DFT results

Ba4Sr4SiGe3 [P-43m] by r2SCAN meta-GGA => ΔE_mix vs. F-43m BaSrSi and F-43m BaSrGe -0.013 meV/atom